At the r2SCANh level, Hg2BeTe3 (space group Cmc21) shows an ε_∞ of 9.46, a lowest Γ-point optical vibrational wavenumber of 24 cm^-1 and a highest optical phonon frequency for q → 0 including the nonanalytic term of 447 cm^-1.
At the DFT-r2SCAN level, the (101̄0) facet of Mo₁₃Nb₃ (space group R3̄m, rhombohedral) shows a γ_surf of 3.08 J/m2.
According to r2SCAN+U, the (201) facet of Mn₅O₈ (space group C2/m, monoclinic) (remark: perhaps lowered by a distortion) has a γ_surf of 1.05 J/m2.
According to r2SCAN+rVV10, dirubidium pentasulfide (Rb₂S₅) (space group P2₁2₁2₁, orthorhombic) has a magnetic moment of 0.00 μB per atom.
According to DFT-HSE06, O₄Pb₂Ti (space group Pnma, orthorhombic) has a cell volume per atom of 17.9 Å³ per atom.
At the DFT-r2SCAN level, BaPd2Zn2 (space group Fddd) shows an electrical resistivity due to phonon scattering at 300 K in the direction of highest conductivity (r²SCAN plus any spin-orbit coupling correction) of 23.05 μΩ·cm.
According to DFT-r2SCAN, As₇Rh₁₂Sr₂ (space group P6̄, hexagonal) has a ratio of the second-largest to the largest principal plasma energy of 0.89, a planar-surface α_s of 45 %, a T_vis (daylight, 10 nm thick film) of 21 %, a −Re(ε)/Im(ε) at a wavelength of 633 nm of 0.00, an optical reflectance for 633 nm light of 55 % and a reflectivity difference ΔR between polarisations at λ = 633 nm of 9 points.
At the r2SCAN+rVV10 level, the (001) facet of InSbTe (space group Pnma, orthorhombic) shows a γ_surf of 0.42 J/m2.
At the AMSET (on HSE06's bands) level, S₄Sn₃Sr (space group Pm, monoclinic) shows an electron mobility (μ_e) in the PD of 114.1 cm² V⁻¹ s⁻¹ and a mobility μ_p of holes in the photodiode material of 75.8 cm² V⁻¹ s⁻¹.
At the DFT-r2SCAN level, NbO₅Sb (space group Cc, monoclinic) shows an optical dielectric constant calculated with r2SCAN of 4.10.
According to DFT-r2SCAN, the (120) facet of dihafnium nitride (Hf₂N) (space group Pnnm, orthorhombic) has a γ_surf of 2.05 J/m2.
At the DFT-HSE06 level, Ba₂Sb₂Zn (space group Ibam, orthorhombic) shows an enthalpy of formation of -1.04 eV/atom.
At the DFT-r2SCAN level, Al₂Bi₆Ca₅ (space group Pbam, orthorhombic) shows a magnetic moment of 0.00 μB per atom.
According to DFT-r2SCAN, TaW₃ (space group Fm3̄m, cubic) has an imaginary part of the interband dielectric function averaged over 800–2500 nm of 32.6, a mean absorption cross section per unit volume of a small sphere in water at wavelengths from 700 to 1350 nm of 4.4 μm² per μm³ and a mean absorption cross section per unit volume of a small sphere in water at wavelengths from 400 to 700 nm of 12.0 μm² per μm³.
At the DFT-HSE06 level, Li₂SiTe₄Zn (space group I4̄2m, tetragonal) shows a cell volume per atom of 28.9 Å³ per atom.
At the r2SCANh level, Cu₂GeHgSe₃Te (space group Cm, monoclinic) shows a cell volume per atom of 24.4 Å³ per atom.
At the r2SCAN+rVV10 level, O₅PaV (space group Pbcm, orthorhombic) shows an enthalpy of formation of -3.22 eV/atom.
At the DFT-r2SCAN level, AsK₂Pt (space group Cmcm, orthorhombic) shows a magnetic moment of 0.12 μB per atom.
According to DFT-r2SCAN, Al₂GeN₄Zn (space group I4̄2m, tetragonal) (remark: without LO-TO splitting) has a highest Γ-point phonon frequency of 740 cm^-1.
At the r2SCAN+DMFT at 600 K with a fixed double counting level, Mn3Os13 (space group Amm2) (remark: with mostly assumed scattering) shows a paramagnetic DMFT electronic thermal conductivity at 600 K of 88.7 W/m-K.
According to r2SCAN+DMFT at 600 K with J = 1.2 eV and a fixed double counting, paramagnetic, with an assumed rate for phonons, CoFeSi (space group Pnma, orthorhombic) (j: 1.2, double counting: fixed, bands: r2scan, kelvin: 600) has a paramagnetic-state electrical resistivity at 600 K from dynamical mean-field theory of 140 μΩ·cm and a paramagnetic-state thermoelectric power at 600 K from dynamical mean-field theory of 1 μV/K.
According to phonons at Γ and the response to a field (r2SCAN+rVV10), Cu2InAlTe4 (space group I-4) has a static dielectric constant used in AMSET of 11.7 and an effective phonon energy for polar optical scattering of 23 meV.
According to DFT-r2SCAN, IrLa₅S₄ (space group I4/mmm, tetragonal) has a calculated density of 6.51 g/cc, an energy above the convex hull of competing phases of 15 meV/atom, a cohesive energy of 5.95 eV/atom and an electronic DOS g(E_F) of 0.63 per eV per atom.
According to DFT-HSE06, O₁₀Sn₃Ti₂ (space group P4̄2₁m, tetragonal) has a computed E_g of 3.37 eV.